Simulation summary

DFT (PBEsol) predicts that Zn_Zr^0 in Rh3Zn2Zr (P-3m1, trigonal) (cell size N_atoms = 36) has a density of states within about 0.4 eV of the Fermi level of 0.404 states/eV per atom.